DFT results

We ran DD-RSH-CAM on a neutral Cl vacancy in rhombohedral InK3Cl6 [R-3] (30 atoms per supercell) and found that its calculated widest gap near the Fermi level is 3.306 eV, its calculated gap between filled and empty levels is 3.148 eV, its net spin moment of the cell is 1 μB and its largest spin moment on one atom is 0.318 μB.
We ran LDA on tetragonal Cr2LaP2 [I4/mmm] (remark: doubtful: it includes the strain energy of another functional's geometry) and found that its energy of formation is -0.83 eV/atom.
We ran HISS on the rhombohedral Cr7Nb6 (10-11) surface [R-3m] (4.2-Å-thick slab) and found that its density of states within about 0.2 eV of the Fermi level is 0.772 states/eV per atom.
We ran PBEsol on Zn substituting for Mg in CaMg2Co9 [C2/m] (1 in 6) and found that its density of states within about 0.4 eV of the Fermi level is 1.189 states/eV per atom, its spin polarisation near the Fermi level is -64.82 %, its net spin moment of the cell is 39.85 μB and its largest spin moment on one atom is 1.687 μB.
We ran r2SCAN on cubic CuMgP [F-43m] and found that its volume is 16.2 Å³/atom.
When B5P2AsSb2 [R3m] is calculated with HSE06, the calculated widest gap near the Fermi level is 0.998 eV and the calculated gap between filled and empty levels is 0.998 eV.
When the tetragonal VAg2KO4 (100) surface [I-42m] (8.7-Å-thick slab) is calculated with HSE06, the electron affinity is 3.54 eV.
We ran HSE06 on a neutral Ag-on-Cu antisite (site 2 of 2) in tetragonal Cu2AgI4 [I-4] (35 atoms per supercell) and found that its density of states within about 0.4 eV of the Fermi level is 0.606 states/eV per atom.
When monoclinic Ni8PtCo4 [C2/m] is calculated with SevenNet-0 (machine-learned potential), the shear modulus (Hill average) is 69.97 GPa, the Young's modulus (Hill average) is 190.9 GPa, the Poisson's ratio (Hill average) is 0.364, the longitudinal speed of sound in a polycrystal is 5.669 km/s, the transverse speed of sound in a polycrystal is 2.622 km/s and the elastic Debye temperature is 391.9 K.
We ran r2SCAN on the (100) surface of Pd5Au2Te [I4/mmm] (6.1 Å film) and found that its work function is 4.91 eV.
When the (110) surface of Rh2NiSn [Fm-3m] (4.3 Å film) is calculated with optPBE-vdW, the calculated band gap is 0.00 eV.
When cubic In3ZnPt4Mg4 [P-43m] is calculated with r2SCAN (remark: doubtful), the energy of mixing from MgPtIn and MgPtZn in the F-43m structure is 13.79 meV/atom.
We ran HSE06 on monoclinic InBiNa2Se4 [P2/m] and found that its calculated widest gap near the Fermi level is 1.268 eV and its calculated gap between filled and empty levels is 1.268 eV.
When a neutral H vacancy in trigonal trihydrogen hexacyanocobaltate [P-31m] (relative to the pure elements, supercell of 32 atoms) is calculated with r2SCAN, the defect formation energy is 3.72 eV.
When the orthorhombic Ni2Co (001) surface [Immm] (7.3-Å-thick slab) is calculated with HSE06 (remark: doubtful: the cells may be in different spin or electronic states, so their differences needn't come from the stated change), the net moment is 1.21 μB/atom.
When the tetragonal Al2AuZr2 (100) surface [P4/mbm] (16.4-Å-thick slab) is calculated with r²SCAN+SOC, the density of states within about 0.2 eV of the Fermi level is 0.452 states/eV per atom.